formula; symmetry; system; method; directional harmonic mean hole mass ⟨1/mh*⟩⁻¹ [mₑ]; elastic strain energy [meV atom⁻¹]; applied uniaxial stress (σ > 0 for tension) [GPa]
tetragonal Ba2Hf2O5S; I4/mmm; -2.25% uniaxial strain along [110], other dimensions held; GGA-PBE; 0.495; 8.040; -6.987